First-principles data

β-Si3N4(0001) with 6.0 OH and 6.0 NH per nm², tetrakis(dimethylamido)hafnium adsorbed on a full inhibitor layer of bis(dimethylamino)dimethylsilane (bound by SiMe2(NMe2)2 + H* → SiC4H12N* + C2H7N; 2.0 per nm²), 1.50 nm² cell / transition-state theory on optB88-vdW//r2SCAN+rVV10 (remark: not checked against measurements; the slab has a lower form; with estimated vibrations) / log10[k_des,mol (s⁻¹)] at 150 °C: 10.9 / log10[k_des,mol (s⁻¹)] at 250 °C: 12.5
amorphous In-Ga-Zn oxide (In:Ga:Zn = 5:1:6), O atom (bonded to 3 In at 2.10 Å), defect-free, quenched sample 2 / r2SCAN with semicore states (remark: such values missed their lab check; a learned potential made the glass) / C_Q(¹⁷O): 4.86 MHz
Zr-terminated CrB-type ZrSi(010) with a flat, clean surface, cut with its top layer 0.67 Å above the next (Si) layer, primitive surface cell / r2SCAN + Boltzmann transport (remark: this method missed its lab check on pure metals) / surface diffuseness 1 − p (0 = fully specular): 0.055 / (ρ_film − ρ_0)·t/2 for a thick film with two identical surfaces, averaged over current directions: 1.92 μΩ cm nm / thickness-normalised excess resistivity Δρ·d for one surface of a thick film, current in the [001] direction: 2.64 μΩ cm nm / thickness-normalised excess resistivity Δρ·d for one surface of a thick film, current in the [100] direction: 1.21 μΩ cm nm / unrelaxed 1 − p, with p the Fuchs specularity parameter (0 for specular reflection): 0.063 / slope of film resistivity versus inverse thickness per surface, thick-film limit, if surface scattering were fully diffuse: 35.14 μΩ cm nm
Σ3 [1-10] (110)/(114) ATGB in rocksalt TiN / DFT-PBEsol (remark: not checked against measurements) / GB energy: 1.937 J m-2
gaseous Rh(CO)2, name: dicarbonylrhodium / binary-encounter-Bethe (BEB) theory on Hartree-Fock orbitals with an ωB97M-V threshold (remark: not checked against measurements; its ionization threshold is unsure; Hartree-Fock's electronic state may differ from DFT's) / rate coefficient for ionization by electron impact (Maxwell–Boltzmann distribution, k_BT_e = 2 eV): 4.7e-16 m³/s / rate coefficient for ionization by electron impact (Maxwell–Boltzmann distribution, k_BT_e = 3 eV): 2.9e-15 m³/s / rate coefficient for ionization by electron impact (Maxwell–Boltzmann distribution, k_BT_e = 5 eV): 1.6e-14 m³/s / rate coefficient for ionization by electron impact (Maxwell–Boltzmann distribution, k_BT_e = 10 eV): 7.5e-14 m³/s
zircon (ZrSiO4), As at an interstitial site, in the lowest-energy configuration along its migration path / DFT-PBEsol (remark: a rival form or path lies close; not checked against measurements) / charge-state -1 relaxation volume, Fermi level pinned to the valence band edge: 14.4 Å^3 / relaxation volume for q = -1, E_F at the CBM: 10.2 Å^3
wurtzite GaN (space group P63mc), Cr on Ga's site, charge +1, spin 1, about C3v symmetry, nucleus: Ga with 4 N at 1.94 to 1.99 Å, 3.2 Å from the atom with the most spin, mean of 3 alike / PBEsol on HSE06 geometries (remark: the isotropic part lacks core polarization) / A_iso(⁶⁹Ga): 27.7 MHz / dipolar hyperfine coupling T(⁶⁹Ga) (A∥ = A_iso + 2T): 1.74 MHz
4H-SiC (space group P63mc), defect pair of P incorporated on the C sublattice and Sc incorporated on the Si sublattice, 4H polytype, charge +1, Cs but nearly C3v symmetry, atom: the defect's P, with 3 Si and 1 Sc as neighbours / HSE06 at r2SCAN's lattice / largest wavenumber from the one-atom partial Hessian (rest of the lattice frozen): 461 cm⁻¹
(10-14) surface of MgCl2, ligand transfer Cl* + Hacac → acac* + HCl, which hands acac to a top Mg atom (originally bonded to 5 Cl), surface area of 1.56 nm² per cell / r2SCAN+rVV10 / ZPE correction to E_ads before reaction: 0.01 eV / change in zero-point energy from the separated reactants to the separated products: -0.15 eV
2×1 reconstruction of the clean Ge(001) surface, reaction AsH3(g) → AsH2* + H* (dissociative adsorption; AsH2 goes to the Si atom and H to the Ge atom) at the two atoms of one dimer (bare Ge and bare Si), A = 2.56 nm² per surface cell / rev-vdW-DF2//r2SCAN+rVV10 (remark: not checked against measurements) / ΔE_ads before reaction (negative if bound): -0.73 eV / energy change on going from the separated reactants to the product: -1.64 eV
single Ni adatom on θ-TaN(0001), with a full layer of NH in the places of the next N / transition-state theory on r2SCAN+rVV10 with rev-vdW-DF2's prefactor (remark: this method missed its lab check on barriers; the slab's magnetism may be an artefact; an idealized termination) / jump rate per path along the easiest diffusion direction at 25 °C: 3.4 s⁻¹ / jump rate per path along the easiest diffusion direction at 100 °C: 1100 s⁻¹ / jump rate per path along the easiest diffusion direction at 250 °C: 760000 s⁻¹ / jump rate per path along the easiest diffusion direction at 400 °C: 2.9e+07 s⁻¹
amorphous multicomponent oxide with In, Ga and Zn cations in a mole ratio of 4:1:1, In atom (bonded to 5 O; to 6 O without the defect; 2.49 Å from the defect) at interstitial H (charge -1; as a hydroxyl; nearest metals In at 2.4 Å, Zn at 2.5 Å, In at 2.5 Å, In at 2.8 Å and In at 2.9 Å) / DFT-r2SCAN (remark: such values missed their lab check, which had only other elements; a learned potential made the glass; metals trap two of the electrons, and in HSE06 such forms are almost never as stable as charge +1; includes a lasting rearrangement of the glass; the sign means little, as η is near 1) / quadrupole coupling constant C_Q of ¹¹⁵In: -185 MHz / quadrupolar asymmetry parameter η_Q: 0.95
KAu5 (space group P6/mmm), r2SCAN-optimized geometry / HSE06 + Boltzmann transport with a constant mean free path (remark: not checked against measurements) / three-axis-averaged transverse orbital Δρ/ρ(0) at Bℓ = 100 T nm (ℓ the mean free path): 2.2 % / three-axis-averaged transverse orbital Δρ/ρ(0) at Bℓ = 1000 T nm (ℓ the mean free path): 48 % / longitudinal orbital magnetoresistance Δρ/ρ at Bℓ = 100 T nm, averaged over three axes: 1.1 % / longitudinal orbital magnetoresistance Δρ/ρ at Bℓ = 1000 T nm, averaged over three axes: 19 %
amorphous InGaZnO4 (cooled at 3 K/ps), O atom (bonded to 2 In and 2 Ga; 2.69 Å from the defect) at an O vacancy holding one H (charge -1; as H on metal; the missing O was bonded to 1 In, 1 Ga and 2 Zn; nearest metals Zn at 1.6 Å, Zn at 1.9 Å, Ga at 2.2 Å, In at 2.6 Å and Ga at 3.0 Å) / LAK on r2SCAN geometries (remark: such values missed their lab check; a learned potential made the glass; metals trap two of the electrons, and in HSE06 such forms are almost never as stable as charge +1) / C_Q(¹⁷O): -3.75 MHz
SiH3CH2CHCH2 adsorbed on the Si-terminated NiSi2(111) surface / rev-vdW-DF2 / change in zero-point vibrational energy (ZPVE) upon adsorption: 0.04 eV / q_ads (Bader): -1.10 e / work function change upon adsorption at one adsorbate per 1.15 nm²: -0.11 eV / highest-frequency harmonic mode of the adsorbate: 2958 cm⁻¹
lone Cu adatom on Cu(111) capped with one pseudomorphic Pd monolayer / RPBE (remark: not checked against measurements; the adatom is metastable, as it's lower once it enters or rearranges the surface; the adatom is partly embedded, or the surface buckles under it; the added element's arrangement is assumed) / adatom migration barrier for hopping in the most favorable direction: 0.047 eV
the reaction Me-amd* + HCOOH* → HMe-amd* + HCOO* on Ru(10-11), HMe-amd: N,N'-dimethylacetamidine, Me-amd: N,N'-dimethylacetamidinate / harmonic transition-state theory on r2SCAN+rVV10//rev-vdW-DF2 (remark: the same calculation in rev-vdW-DF2 missed its lab check on barriers) / log10(k_f/s⁻¹) at 200 °C, per site at unit coverages: 6.7 / log10(k_f/s⁻¹) at 300 °C, per site at unit coverages: 7.8 / log10(k_f/s⁻¹) at 400 °C, per site at unit coverages: 8.5 / base-10 logarithm of the per-site reverse rate constant in s⁻¹ at 300 °C and unit coverages: 3.1
fragmentation of adsorbed Ta(CH3O)2 into Ta(CH3O) and CH3O adspecies on Si-terminated TaSi2(10-12) / rev-vdW-DF2 (remark: this method puts whole depositions too far uphill) / ΔE_r (each adsorbed species calculated separately): -0.15 eV
reaction Co(Me-amd)2* + H* → Co(Me-amd)* + HMe-amd* on Si-terminated CoSi2(111), HMe-amd: N,N'-dimethylacetamidine, Me-amd: N,N'-dimethylacetamidinate / harmonic transition-state theory on optB88-vdW//rev-vdW-DF2 (remark: the same calculation in rev-vdW-DF2 missed its lab check on barriers) / log10(k_f/s⁻¹) at 200 °C, per site at unit coverages: 5.0 / log10(k_f/s⁻¹) at 300 °C, per site at unit coverages: 6.4 / log10(k_f/s⁻¹) at 400 °C, per site at unit coverages: 7.5 / base-10 logarithm of the per-site reverse rate constant in s⁻¹ at 300 °C and unit coverages: 0.3
dissociative electron ionisation of isolated SnOCl2 to SnOCl⁺ + Cl + 2e⁻ (cation rearranged) / CCSD(T)//ωB97X-D3(BJ) (remark: not checked against measurements) / thermodynamic threshold (T = 0 K): 11.59 eV
gaseous Ga(OAc)3, name: tris(acetato)gallium / binary-encounter-Bethe (BEB) theory on Hartree-Fock orbitals with an ωB97M-V threshold (remark: not checked against measurements) / 100 eV total electron ionisation (EI) cross-section: 22.9 Å² / 200 eV total electron ionisation (EI) cross-section: 19.6 Å² / 500 eV total electron ionisation (EI) cross-section: 12.3 Å² / 1000 eV total electron ionisation (EI) cross-section: 7.73 Å²
amorphous multicomponent oxide with In, Ga and Zn cations in a mole ratio of 5:1:3, Zn atom (bonded to 4 O at 1.93 to 2.08 Å), defect-free, melt-quenched sample 3 / HSE06 on r2SCAN geometries (remark: such values missed their lab check; a learned potential made the glass) / ⁶⁷Zn quadrupole coupling constant (C_Q): 23.6 MHz
gaseous AlBr3(SMe2), name: tribromo(dimethyl sulfide)aluminium / ωB97M-V without VV10//ωB97X-D3(BJ) (remark: not checked against measurements) / α_iso (static, electronic): 19.9 Å^3
gas-phase oxidative-addition pathway from PtCl2(CO) + NH3 to PtH(NH2)Cl2(CO) / transition-state theory with Eckart tunneling on PW6B95-D3(BJ)//ωB97X-D3(BJ) (remark: the same calculation in ωB97M-V missed its lab check on rates; may be far slower at low pressure; the pair may be trapped as a complex) / log10 k at 100 °C (high-pressure limit, k in cm³ molecule⁻¹ s⁻¹): -21.4 / log10 k at 200 °C (high-pressure limit, k in cm³ molecule⁻¹ s⁻¹): -19.8 / log10 k at 300 °C (high-pressure limit, k in cm³ molecule⁻¹ s⁻¹): -18.6 / log10 k at 400 °C (high-pressure limit, k in cm³ molecule⁻¹ s⁻¹): -17.8